* CsCl-type nickel monoaluminide, Re_Al defect: r2SCAN (remark: not checked against measurements) relaxation volume 3.6 Å³, local moment on the solute 0.9 μB, change in the total moment from the defect 1.9 μB, slope of the formation energy with tensile biaxial strain in the (001) plane -28 meV/%, slope of the formation energy with tensile strain under uniaxial stress along [100] -9 meV/%
* gaseous VCp⁻, sextet, anion of: (cyclopentadienyl)vanadium: ωB97M-V//ωB97X-D3(BJ) (remark: a ground state's spin is unsure) electronic energy of the quartet relative to the sextet -0.10 eV
* a free-standing (011) film of 5 cation layers cut from antipolar orthorhombic (Pbca) ZrO2, indexed on a 10.1 × 5.3 × 5.1 Å cell, bare: r2SCAN on r2SCAN+rVV10 geometries (remark: not checked against measurements) surface energy (mean of both faces) 1.7 J/m2, energy relative to the bulk monoclinic (P21/c) phase 817.1 meV per cation, energy of the crystal that it was cut from relative to the bulk monoclinic (P21/c) phase 39.8 meV per cation, magnitude of the difference between its faces' vacuum levels 0.01 eV
* reaction Ti(Cp)* → Ti* + (Cp)* on Si-terminated TiSi(210) (axes b < c < a): harmonic transition-state theory on rev-vdW-DF2 (remark: this method missed its lab check on barriers; DFT didn't follow the whole path) log10 of the forward rate constant in s⁻¹ (200 °C) -7.0, log10 of the forward rate constant in s⁻¹ (300 °C) -3.5, log10 of the forward rate constant in s⁻¹ (400 °C) -1.0, log10 of the backward rate constant in s⁻¹ (300 °C, per site at unit coverages) 9.9
* gas-phase reaction Zr(N(CH3)2)4 → Zr(CH3NCH2)(N(CH3)2)2 + HN(CH3)2: RPBE//PBE0-D3(BJ) (remark: the same calculation in ωB97M-V missed its lab check on main-group barriers; the saddle lies below the separated products) activation enthalpy at 298 K (one step) 136.9 kJ/mol
* amorphous Si₃N₄ at surface coverages of 4.3 nm⁻² for NH₂ and 4.3 nm⁻² for NH, band of the symmetric N-H stretch of hydrogen-bonded NH2 bonded to Si (mixed with the antisymmetric N-H stretch of weakly hydrogen-bonded NH2 bonded to Si; one mode per cell), lateral cell size 1.2 nm²: PBEsol (remark: not checked against measurements; one small patch, and a learned potential made the glass; rough, from few k-points) infrared intensity (per cell, summed over both in-plane directions) 160 km/mol
* reaction Ge(GeH₃)Cl₃(g) + e⁻ → GeCl₃⁻(g) + GeH₃⁺(g) + e⁻: PBE0-D3(BJ)//ωB97X-D3(BJ) (remark: not checked against measurements) thermochemical threshold energy at 0 K 7.10 eV
* zinc oxide, N_O–V_Zn complex, charge +1, spin 1, about C1 symmetry, nucleus: O with 4 Zn at 1.93 to 1.99 Å, 3.38 Å from the atom with the most spin: r2SCAN on HSE06 geometries (remark: in a test radical the isotropic part was over 25% off the all-electron value) isotropic ¹⁷O hyperfine coupling a -4.16 MHz, axial ¹⁷O hyperfine coupling b (A∥ = a + 2b) -1.44 MHz
* gaseous CaMe2, name: dimethylcalcium: r2SCAN-D4//ωB97X-D3(BJ) (remark: not checked against measurements) vertical ionization energy 6.88 eV, adiabatic ionization energy 6.75 eV, vertical electron affinity 0.58 eV, adiabatic electron affinity 0.74 eV, anion vertical detachment energy 0.74 eV
* low-density amorphous InGaZnO₄ (5.24 g/cm³), O atom (bonded to 2 In and 1 Ga; 3.87 Å from the defect) at interstitial H (charge -1; as H on metal; nearest metals In at 1.7 Å, Ga at 3.1 Å, Ga at 3.5 Å, Zn at 3.7 Å and Ga at 3.7 Å): r2SCAN (remark: not checked against measurements; a learned potential made the glass; usually not the lowest form at this charge; without the cell's charged background, about 0.2 eV higher per unit of positive charge; with the core hole its sign may differ) initial-state O 1s binding-energy shift (relative to its element's mean in the defect-free film) -0.44 eV, initial-state O 1s binding-energy shift (relative to the same atom without the defect) 0.24 eV
* pseudomorphic Mo film on the bare MgO(100) surface, 2 ML: r2SCAN+rVV10 work function 4.34 eV, shortest distance from the first layer to substrate O 2.33 Å, Bader charge per atom of the first layer -0.02 e, magnitude of the top layer's Hirshfeld spin moment per atom 0.00 μB, top layer's d-band centre relative to the Fermi level -0.23 eV
* reaction SiN(C(CH3)(NCH(CH3)2))(CH(CH3)2)* → iPr-amd* + Si* on Co/Si-terminated CoSi(100), iPr-amd: N,N'-diisopropylacetamidinate: rev-vdW-DF2 (remark: this method missed its lab check; no saddle, as the path falls straight to the products) energy of the proposed path's top above the adsorbed reactant 0.11 eV
* otherwise bare AlN(112̄0), reaction NH3(g) + H* → NH2* + H2(g) (exchange with a surface group; the molecule's H atom bonds to the surface group's H atom, and the rest of the molecule stays on the surface) at a surface Al atom, 1.07 nm² slab cell: rev-vdW-DF2//r2SCAN+rVV10 (remark: not checked against measurements; a higher saddle may lie on the way; the barrier may be largely the molecule's release from another site) activation barrier (from the adsorbed state) 1.63 eV, transition-state energy (relative to the separated reactants) -0.38 eV, reverse barrier (from the adsorbed products) 0.59 eV
* clean Mo(110) surface, surface Mo atom (bonded to 10 Mo, and to Cl of the adsorbate; level with the adsorbate-free surface's top heavy atom; one of 3 alike) beside the adsorbed product of the step SiH2Cl2 → SiH2Cl* + Cl*, adsorption density 0.89 nm⁻²: r2SCAN ΔSCF on r2SCAN+rVV10 geometries (remark: its lab check passed, but had no case like this; the product may have lower forms) core-level Mo 3d5/2 binding energy (from the Fermi level, calibrated to one measured line) 227.76 eV, core-level Mo 3d5/2 binding-energy shift (relative to the substrate's own line) -0.13 eV, initial-state part of the Mo 3d5/2 shift (relative to the substrate's own line) 0.02 eV, final-state (screening) part of the Mo 3d5/2 shift (relative to the substrate's own line) -0.15 eV
* AlN in the NaCl (B1) structure containing 8.33% magnesium and 8.33% titanium on the metal sites, stress-free, Al₄₀Mg₄Ti₄N₄₈ SQS supercell, one configuration: r2SCAN (remark: the same calculation in r2SCAN+rVV10 missed its lab check) energy relative to the wurtzite phase 230.8 meV per formula unit
* fcc cobalt, V_Co defect, in the most stable geometry along its diffusion pathway: RPBE (remark: this method missed its lab check) relaxation volume -3.4 Å³
* wurtzite-type AlN with yttrium substituted on 8.33% of the cation sites, (0001) film, equibiaxial strain +2%, one SQS realization, cell contents Al₄₄Y₄N₄₈: PBEsol (remark: the same calculation in r2SCAN+rVV10 missed its lab check) electromechanical coupling kt² 16.0 %
* a shorted capacitor of polar (Pca21) Hf0.5Zr0.5O2 (001) between Si-ended CoSi2(001) electrodes, 6 cation planes thick, ordered alloy, fluorite-type CoSi2 strained to fit the film, abrupt single-domain model, polarization counted from cubic fluorite: r2SCAN+rVV10 (remark: not checked against measurements) lower principal strain of the electrode to fit the film (positive if tensile) -5.1 %, higher principal strain of the electrode to fit the film (positive if tensile) -1.2 %
* the gas-phase ligand exchange Zn(C2H5)2 + Si2H6 → ZnH(C2H5) + CH3CH2SiH2SiH3: r2SCAN-D4//ωB97X-D3(BJ) (remark: not checked against measurements) reaction enthalpy at 298 K -21.1 kJ/mol
* gas-phase dissociative electron attachment e⁻ + Hf(NMe2)2(NEtMe) → Hf(NMe2)2⁻ + NEtMe: ωB97M-V//ωB97X-D3(BJ) (remark: not checked against measurements) thermochemical threshold energy at 0 K 3.70 eV
* one K adatom on free-standing monolayer 1T-PtSe₂ with one Pt vacancy: RPBE on r2SCAN+rVV10 geometries (remark: the same calculation in r2SCAN+rVV10 missed its lab check; a much deeper state that heals the lattice may be missing) binding energy (at its deepest site, against the free atom, positive if bound) 2.19 eV, energy relative to an adatom on the pristine sheet (at its deepest site) -0.75 eV
* pair of neutral N and Xe atoms in vacuum, collision: head-on, energy: CM frame, electronic state: lowest found: scalar-relativistic MP2 (remark: not checked against measurements) distance of closest approach (at 1 eV) 2.373 Å, distance of closest approach (at 3 eV) 1.796 Å, distance of closest approach (at 10 eV) 1.436 Å, distance of closest approach (at 30 eV) 1.195 Å, distance of closest approach (at 100 eV) 0.934 Å, distance of closest approach (at 300 eV) 0.683 Å
* Y + I⁻ dissociation channel of gas-phase YI⁻: ωB97M-V//ωB97X-D3(BJ) (remark: not checked against measurements; an atom's spin-orbit lowering may be too small) dissociation energy at 0 K 1.39 eV
* L12 MgAg3 [Pm-3m], averaged over orientations, single crystal with fully diffuse surfaces: RPBE + a Boltzmann size-effect model (remark: not checked against measurements; its bulk resistivity comes from a calculation that missed its lab check) square-wire resistivity at 295 K (5 nm wide) 21.0 μΩ cm, square-wire resistivity at 295 K (10 nm wide) 12.1 μΩ cm, square-wire resistivity at 295 K (20 nm wide) 7.63 μΩ cm, square-wire resistivity at 295 K (50 nm wide) 4.91 μΩ cm
* gaseous RhCp(thf), name: (cyclopentadienyl)(tetrahydrofuran)rhodium: ωB97M-V without VV10//ωB97X-D3(BJ) (remark: not checked against measurements) mean static electronic polarizability 20.5 Å³
* gaseous Zr(CF3)Cl3, name: trichloro(trifluoromethyl)zirconium: ωB97M-V//ωB97X-D3(BJ) change in the cation's energy on relaxing from the neutral's geometry (the cation is rearranged) -1.53 eV, change in the anion's energy on relaxing from the neutral's geometry -0.52 eV
* TiN(111) covered by 2/3 ML O + 1/3 ML OH, both on the N sites that continue the bulk lattice, O atom (in OH; bonded to H, and to Ti of the surface; one of 2 alike) of reacted H2O2 (split into 2 × OH (on Ti)), adsorption density 1.08 nm⁻²: RPBE ΔSCF on r2SCAN+rVV10 geometries (remark: its lab check passed, but had no case like this; an idealized termination; other products may be lower) core-level O 1s binding energy (from the Fermi level, calibrated to one measured line) 531.65 eV
* a-SiO₂ with OH coverage of 4.1 nm⁻², C atom (in C6H16NSi; bonded to 3 H and C; one of 4 alike) of reacted SiH3(NiPr2) (split into C6H16NSi (on O) and H (on Si)), adsorption density 0.69 nm⁻²: r2SCAN on r2SCAN+rVV10 geometries (remark: one small patch, and a learned potential made the glass; the surface is metastable, as it has a lower form; other products may be lower) Bader charge of C (ground state) 0.04 e, Bader charge of C (with the core hole, counting its charge) -1.10 e, adsorbate's gain of Bader electrons with the core hole (which overstates the charge transfer) 0.05, range of the initial-state C 1s shifts over the like atoms (highest less lowest) 0.32 eV
* clean Rh(111) surface, C atom (in C8H10O2Ru; bonded to 3 H and C; one of 2 alike) of the adsorbed product of the step Ru(dmbd)(CO)3 → Ru(dmbd)(CO)2* + CO* (dmbd = 2,3-dimethylbutadiene), adsorption density 1.01 nm⁻²: PBEsol ΔSCF on r2SCAN+rVV10 geometries (remark: its lab check passed, but had no case like this; the product may have lower forms; a charge-transfer final state, so the main line may lie higher) core-level C 1s binding energy (from the Fermi level, calibrated to one measured line) 284.26 eV
* the hcp Ru(0001) / about 10 Å of melt-quenched Ta2N / hcp Ru(0001) junction, the lowest in energy of 3 small samples, listed from the bottom up, close-packed rows parallel: r2SCAN + Landauer transport (remark: this method missed its lab check on sharp joins of pure metals; a learned potential made the glass; the film is partly ordered) specific resistance 3.31 fΩ m², mean electron reflection probability 84.8 %, Landauer conductance per area 0.2567 ×10¹⁵ S/m²
* In-doped rutile TiO₂ with 2 In replacing Ti and 2 interstitial Li per 8 formula units, stress-free C2 cell, most stable atomic arrangement found, axes from the ideal rutile unit cell (a ≤ b): PBEsol (remark: the same calculation in r2SCAN+rVV10 missed its lab check; the cell is polar, so this may be a frozen ferroelectric's response; undoped rutile TiO2 comes out much too soft) soft-mode frequency along a 128 cm-1, soft-mode frequency along b 112 cm-1, soft-mode frequency along c 59 cm-1, soft-mode share of the ionic permittivity along a 0.11, soft-mode share of the ionic permittivity along b 0.11, soft-mode share of the ionic permittivity along c 0.23
* a-SiOₓ (x = 1.5, Si₄₄O₆₆ model), reaction Si-O + HF → Si-F + H-O of one molecule with one Si-O bond, at one 1.63 Å bond picked as typical, with the attacked Si bonded to 3 O and 1 Si, and the leaving O to 2 Si at an angle of 137° to the bond, with the molecule beside it, before it reacts: r2SCAN+rVV10 (remark: the glass is a bond-switching model) Bader charge of the attacked Si 2.34 e, Bader charge of the leaving O -1.63 e, Bader charge of the molecule's F -0.79 e, Bader charge of the transferred H 0.75 e